Compound, Symmetry, experiment, Method, Magnetization M [μ_B/atom]
VOCl2, "Imm2, #44", -, r²SCAN, 0.00
Sr2FeMoO6, "I4/m, #87", saturation moment per atom = 0.36 μB (double perovskite), r2SCAN+U, 0.40
Na2Sr2NF3, "R-3m, #166", -, r2SCAN+rVV10, 0.00
YMnIn, "Pnma, #62", -, r²SCAN, 0.00